Q: What does vdW-DF2 give for a (110) slab of cadmium zinc sulfide CdZnS₂ (space group No. 33) (10.3 Å film)?
A: The ionization potential (IP) is 6.22 eV.

Task: estimate the DFT-HSE06 result for the (001) surface of SnGe2 (space group Imma) (6.0 Å film, hydrogen-capped).
Answer: calculated minimum direct energy gap 1.365 eV

Task: estimate the DFT-PBEsol result for a neutral H interstitial in Ca2Rh3Ni (space group R-3m) (24-atom cell, from the pure elements).
Answer: formation energy -0.39 eV

Q: What does DFT-HSE06 give for Ti3Ni2Pt2Bi4 (space group C2)?
A: The crystal density is 10.74 g/cm3, the average nearest-neighbour interatomic distance is 2.573 Å, the cell length a is 13.47 Å, the b is 6.172 Å, the c lattice constant is 6.179 Å and the conventional unit-cell parameter β is 116.5 deg.

Q: What does r²SCAN+SOC give for an As-on-Te substitution (As(Te)) (site 2 of 3) in cadmium zinc telluride Cd₂ZnTe₃ (space group No. 9) (1 in 18) (remark: doubtful: it includes the strain energy of another functional's geometry)?
A: The substitution energy E_sub is 1.36 eV.

Task: estimate the DFT-PBEsol result for intermetallic RuRh₂Ga₃ (space group No. 123).
Answer: C33 346.2 GPa, C44 93.90 GPa, ν (Hill average) 0.310, polycrystalline longitudinal sound velocity 5.681 km/s, polycrystalline transverse sound velocity 2.983 km/s and Debye temperature from elastic wave velocities 418.5 K

Q: What does DFT-HSE06 give for a neutral Cu vacancy in Ta3Cu (space group Pm-3n) (32-atom cell)?
A: The average DOS within approximately ±0.4 eV of the Fermi level is 0.956 states/eV per atom.

Q: What does DFT-PBEsol give for a (112̄0) slab of ytterbium zinc arsenide YbZn₂As₂ (space group No. 164) (4.1 Å film)?
A: The surface energy per unit area is 0.76 J m-2.

Q: What does DFT-r2SCAN give for a neutral Mg vacancy (V(Mg)) in magnesium iridium silicide Mg₂Ir₂Si (space group No. 127) (40-atom cell)?
A: The average DOS within approximately ±0.4 eV of the Fermi level is 0.330 states/eV per atom.

Task: estimate the SevenNet-0 (machine-learned potential) result for LuY2Fe6Co3 (space group R-3m).
Answer: compression modulus 96 GPa

Task: estimate the GAM result for a two-dimensional crystal of ZnB₂C₈N₈.
Answer: electron affinity (EA) 4.33 eV

Q: What does PET-OMat-S (machine-learned potential) give for intermetallic Ti₄RuCoCu₂ (space group No. 99)?
A: The volume is 14.2 Å^3/atom.